First-principles data

A surface Ir atom (bonded to O and 9 Ir, and to Si of the adsorbate; 1.2 Å below the adsorbate-free surface's top heavy atom) beside intact adsorbed SiBr4 on Ir(111) with a quarter monolayer of O adsorbed at fcc hollows in a (2×2) pattern (coverage 0.98 per nm²) was studied in PBEsol ΔSCF on r2SCAN+rVV10 geometries (remark: its lab check passed, but had no case like this; at best metastable, as a reacted form is lower), where its core-level Ir 4f7/2 binding energy (from the Fermi level, calibrated to one measured line) equals 60.61 eV and its core-level Ir 4f7/2 binding-energy shift (relative to the substrate's own line) equals -0.20 eV.
Within r2SCAN-D4//ωB97X-D3(BJ), the gas-phase dissociative electron attachment e⁻ + WCl5(NEt2) → WCl5⁻ + NEt2 (remark: not checked against measurements) is found to have a thermochemical threshold energy at 0 K of -0.93 eV.
an additional molybdenum atom in the amorphous GeSe matrix (charge +6, mean over cells' lowest sites) was studied in DFT (r2SCAN) (remark: a learned potential made the glass; an electronic state is unsure), where its Bader charge of Mo equals 1.08 e and its net spin moment equals 0.0 μB.
Within DFT-PBEsol, perovskite-type CaTiO₃ in which strontium replaces 1 of the calcium atoms and zirconium replaces 1 of the titanium atoms in 8 formula units (one quasi-random cell, stress-free, space group P1) (remark: not checked against measurements) is found to have a lowest zone-center optical phonon (40-atom cell, no LO-TO splitting) of 81 cm-1 and a highest zone-center optical phonon (40-atom cell, no LO-TO splitting) of 801 cm-1.
a shorted capacitor of polar (Pca21) Hf0.5Zr0.5O2 (001) between Mo(110) electrodes (8 cation planes thick, ordered alloy, bcc Mo strained to fit the film, abrupt single-domain model, polarization counted from cubic fluorite, with Al in place of the metal of the electrode's first plane at its top interface, at the top electrode) was studied in PBEsol on r2SCAN+rVV10 geometries (remark: the same calculation in r2SCAN+rVV10 missed its lab check; an electrode reconstructed; includes any change in the interface's bonding), where its change in the electron barrier on polarization switching (pointing away from the electrode minus toward it) equals 0.60 eV.
Within HSE06 on r2SCAN geometries, an O atom (bonded to 2 In, 1 Ga and 1 Zn; 3.32 Å from the defect) at an O vacancy holding one H (charge -1; as H on metal; the missing O was bonded to 1 In, 1 Ga and 1 Zn; nearest metals Zn at 1.5 Å, Ga at 1.8 Å, In at 2.0 Å, Ga at 2.7 Å and Zn at 3.5 Å) in amorphous InGaZnO_x (In/Ga/Zn molar ratio 2/1/1) (remark: such values missed their lab check; a learned potential made the glass; the structure isn't a minimum in HSE06; it may ionize in a larger cell; metals trap two of the electrons, and in HSE06 such forms are almost never as stable as charge +1) is found to have a quadrupole coupling C_Q of ¹⁷O of 2.74 MHz.
A Si-on-In substitution (SiIn) in hexagonal InN (charge +1, no free-carrier scattering, 1e20 defects/cm³, averaged over directions) was studied in PBEsol (partly with r2SCAN force constants) + T-matrix and Boltzmann transport (remark: the same calculation in r2SCAN missed its lab check on dopants that give free carriers; the defect's scattering is probably a little low; the host's gap nearly or wholly closes in this functional), where its lattice thermal conductivity at 300 K (free paths limited by boundaries to 20 nm) equals 9.21 W/(m K), its lattice thermal conductivity at 300 K (free paths limited by boundaries to 100 nm) equals 19.6 W/(m K) and its lattice thermal conductivity at 300 K (free paths limited by boundaries to 1000 nm) equals 37.0 W/(m K).
The Hf-F pair (Hf_In–Fᵢ) in bixbyite In₂O₃ (charge +1, spin 1/2, on the In site with 6 O at a mean 2.19 Å, about C1 symmetry, nucleus: Hf with 1 F at 2.07 Å and 6 O at 2.07 to 2.17 Å, part of the defect, 2.12 Å from the atom with the most spin) was studied in DD-PBE0 on HSE06 geometries (remark: a lower, rearranged state exists; the isotropic part lacks core polarization), where its isotropic ¹⁷⁷Hf hyperfine coupling a equals -15.2 MHz and its axial ¹⁷⁷Hf hyperfine coupling b (A∥ = a + 2b) equals 0.50 MHz.
Within DFT (r2SCAN), an O atom (bonded to 1 In and 2 Ga; 3.91 Å from the defect) at interstitial H (charge +1; as a hydroxyl; nearest metals Ga at 2.5 Å, In at 2.6 Å, Ga at 2.6 Å, Ga at 2.7 Å and In at 2.8 Å) in amorphous indium gallium oxide with an atomic In:Ga ratio of 1:5 (remark: such values missed their lab check; a learned potential made the glass) is found to have a quadrupole coupling C_Q of ¹⁷O of 5.45 MHz and a field-gradient asymmetry η of 0.40.
the reactant complex of the gas-phase ligand exchange MoBr4 + SiH3N(CH3)2 → Mo(N(CH3)2)Br3 + SiH3Br (triplet) was studied in ωB97X-D3(BJ), where its Mo-Br distance (bond that the reaction breaks) equals 2.40 Å, its Mo-Br Mayer bond order (bond that the reaction breaks) equals 1.07, its Si-N distance (bond that the reaction breaks) equals 1.81 Å, its Si-N Mayer bond order (bond that the reaction breaks) equals 0.82, its Mo-N distance (bond that the reaction forms) equals 2.33 Å and its Mo-N Mayer bond order (bond that the reaction forms) equals 0.35.
Within DFT (r2SCAN), Ge in place of Cu at the Σ = 5 (310) symmetric tilt grain boundary (tilt axis [001]) in θ-CuAl₂ (most stable site, one solute atom per 0.91 nm²) is found to have a shortest Ge-Cu distance from the solute of 2.33 Å, a shortest Ge-Al distance from the solute of 2.55 Å and a Voronoi volume of the Ge solute of 14.4 Å³.
the gas-phase reaction TiMe(OMe)3 → Ti(OMe)3 + Me was studied in PBE0-D3(BJ), where its reaction entropy at 298 K and 1 bar equals 170 J/(mol K).